{"formula": "Ca6Mg2O", "sg": "Fm-3m", "xc": "r²SCAN", "V/N [Å³/atom]": 30}
{"formula": "Rh₃Nb₂Mg", "sg": "#123", "xc": "HSE", "remark": "without LO-TO splitting", "highest Γ-point phonon frequency [1/cm]": 301}
{"formula": "Al₂InPAs₂", "sg": "#44", "case": "P = 0.5 GPa", "xc": "PET-MAD-S 1.6+D3(BJ) (machine-learned potential)", "V/N [Å³/atom]": 23}
{"formula": "Fe₃Co₂", "sg": "#12", "xc": "GGA-PBEsol", "V/N [Å³/atom]": 11}
{"formula": "SnMoW", "sg": "#139", "xc": "revTPSS", "calculated E_gap [eV]": 0.0}
{"formula": "Pb₂NaKBr₆", "sg": "#146", "xc": "r²SCAN", "V/N [Å³/atom]": 36}
{"formula": "geikielite (MgTiO3)", "sg": "R-3", "xc": "r²SCAN", "calculated minimum direct band gap [eV]": 4.040, "observed": "band gap 3.7 eV (298 K)"}
{"formula": "ZnCd3SSe2Te", "sg": "Cm", "case": "+3% uniaxial strain along [010]", "xc": "HSE", "calculated minimum direct band gap [eV]": 1.485, "strain energy [meV/atom]": 3.810, "tension-positive uniaxial stress [GPa]": 1.449}
{"formula": "thallium tetrafluoroaluminate (TlAlF₄)", "sg": "#123", "xc": "DFT-LDA", "softest optical mode frequency at q = 0 (negative if unstable) [1/cm]": 22.09}
{"formula": "SnVZr", "sg": "#129", "xc": "optPBE-vdW", "V/N [Å³/atom]": 20}
{"formula": "Cd₂SrF₆", "sg": "#162", "xc": "HSE", "calculated E_gap [eV]": 6.1}
{"formula": "ScSbV₂O₈", "sg": "#3", "xc": "GGA-PBEsol", "V/N [Å³/atom]": 19}
{"formula": "SrMg2Si2", "sg": "I4/mmm", "xc": "vdW-DF", "mean density of states in a window of roughly ±0.2 eV centred on EF [states/eV per atom]": 0.279}
{"formula": "CaYAsS", "sg": "R3m", "xc": "PET-OMat-S (machine-learned potential)", "V/N [Å³/atom]": 24}
{"formula": "PbSiS₄", "sg": "#82", "xc": "PET-OMat-S (machine-learned potential)", "remark": "without LO-TO splitting", "highest Γ-point phonon frequency [1/cm]": 510}
{"formula": "CaGeS₂", "sg": "#6", "xc": "GGA-PBEsol", "remark": "doubtful", "mean clamped-ion dielectric constant": 12.44, "static refractive index n(0) averaged over directions": 3.527}
{"formula": "Pb₆Se₅", "sg": "#12", "xc": "r²SCAN", "mean bond length at the Se site for 6-fold coordination [Å]": 3.064}
{"formula": "TaTi3C2Si2", "sg": "Pmm2", "xc": "r²SCAN+SOC", "V/N [Å³/atom]": 14}
{"formula": "PdPt₅Si₃", "sg": "#38", "xc": "DFT-LDA", "mean density of states in a window of roughly ±0.2 eV centred on EF [states/eV per atom]": 0.221}
{"formula": "Cu₄Mo", "sg": "#87", "case": "same cell size and shape as MoNi₄", "xc": "r²SCAN", "ρ(300 K) [μΩ-cm]": 42}
{"formula": "Hg₃MgS₂Te₂", "sg": "#160", "case": "+1% (0001) biaxial strain", "xc": "B3PW91", "calculated minimum direct band gap [eV]": 0.289}
{"formula": "ZnRh₂Hf", "sg": "#139", "case": "same cell size and shape as TaRh₂Zn", "xc": "HSE", "mean density of states in a window of roughly ±0.2 eV centred on EF [states/eV per atom]": 0.317, "mean Fermi velocity ⟨vF⟩ [10⁵ m/s]": 7.738}
{"formula": "AgYS₂", "sg": "#12", "xc": "GGA-PBEsol", "formation energy [eV atom⁻¹]": -1.4}
{"formula": "Ag₂SrBaTe₂F₂", "sg": "#99", "xc": "r²SCAN", "remark": "without LO-TO splitting", "highest Γ-point phonon frequency [1/cm]": 251}
{"formula": "Sr₂OBrI", "sg": "#12", "xc": "GGA-PBEsol", "remark": "doubtful", "directional harmonic mean hole mass ⟨1/mh*⟩⁻¹ [m_e]": 3.238}
{"formula": "Rb₂CsBr₃F₆", "sg": "#12", "xc": "HSE", "calculated E_gap [eV]": 4.7}
{"formula": "Al₂Ni₃Ca", "sg": "#191", "case": "P = 2 GPa", "xc": "DFT-LDA", "remark": "without LO-TO splitting", "highest Γ-point phonon frequency [1/cm]": 417}
{"formula": "sulfuric acid (H₂SO₄)", "sg": "#15", "case": "P = 1.5 GPa", "xc": "PET-OMAD-S+D3(BJ) (machine-learned potential)", "remark": "without LO-TO splitting", "highest Γ-point phonon frequency [1/cm]": 2680}
{"formula": "OsFrF₆", "sg": "#166", "case": "+1% (101̄0) biaxial strain", "xc": "r²SCAN", "V/N [Å³/atom]": 20}
{"formula": "Al₂InSb₃", "sg": "#119", "xc": "GGA-PBEsol", "V/N [Å³/atom]": 31}
{"formula": "CoInO4", "sg": "P21/c", "xc": "HSE", "V/N [Å³/atom]": 10}
{"formula": "TiCu₂Cl₆", "sg": "#146", "xc": "rVV10", "remark": "without LO-TO splitting", "highest Γ-point phonon frequency [1/cm]": 310}